* zincblende ZnO with 33.3% Mg cation substitution, stress-free, one quasi-random Zn32Mg16O48 cell: LDA (remark: not checked against measurements) cell length a 4.497 Å
* chromium–iridium neutral-atom pair in isolation, lowest electronic state found, relative to the separate atoms: scalar-relativistic CCSD(T) (remark: not checked against measurements; lacks spin-orbit coupling, which matters here; less sure, as one determinant describes the pair poorly) pair potential V(r) at r = 2 Å -2.212 eV
* amorphous Ta2O5 surface with an OH density of 4.7 nm⁻², reaction O-H* + MoF6 → O-MoF5* + HF, 1.27 nm² cell, gas at 10 Pa: transition-state theory on HSE06-D3(BJ)//r2SCAN+rVV10 (remark: not checked against measurements; one patch of a glass that a learned potential made; other bonds change too; the slab has a lower form) Arrhenius activation energy for desorption of the gaseous product at 250 °C 0.36 eV, log10 of the desorption rate constant of the gaseous product in s⁻¹ at 250 °C 12.1
* the gas-phase reaction Hf(NHtBu)4 → Hf(NH2)(NHtBu)3 + Me2C=CH2: transition-state theory on PBE0-D3(BJ) (remark: not checked against measurements) log10 k∞ (s⁻¹) at 200 °C -17.9, log10 k∞ (s⁻¹) at 300 °C -12.4, log10 k∞ (s⁻¹) at 400 °C -8.5